The point defect V_Te (q = 0) (site 1 of 3) in SnGe4S2Te3 in Cm (30-atom cell) was studied in HSE06, where its theoretical HOMO-LUMO gap equals 0.000 eV.
The point defect Er_Hf in 1T-HfS2 in P-3m1 (1 in 9) was studied in HSE06+D3(BJ), where its theoretical HOMO-LUMO gap equals 0.000 eV.
Within PBEsol, the point defect Nb_Zn in stannite-type Cu2ZnSiTe4 (1 in 4) (remark: doubtful: the moment doesn't fit the electron count, so bands are partly filled on this k-mesh) is found to have a theoretical HOMO-LUMO gap of 0.000 eV.
The point defect Ti_Y (6-fold site) in Y7FeI12 in R-3 (1 in 14) was studied in r2SCAN (remark: doubtful: the run may have ended in a false, metastable or unconverged electronic or spin state), where its theoretical HOMO-LUMO gap equals 0.031 eV.
Within LDA, the point defect Si_Sb in InSb in P3m1 (1 in 18) is found to have a theoretical HOMO-LUMO gap of 0.000 eV.
Within LDA+U, Mn substituting for Fe in Na3FeF6 in P21/c (1 in 4) is found to have a theoretical HOMO-LUMO gap of 1.859 eV.
Mg substituting for In (next to 2 As and 2 P) in In5P2As2Sb in Cm (1 in 15) was studied in LDA, where its theoretical HOMO-LUMO gap equals 0.000 eV.
Within HSE06, Cd substituting for Cu in MgCu2GeTe4 in I-42m (1 in 8) is found to have a theoretical HOMO-LUMO gap of 0.000 eV.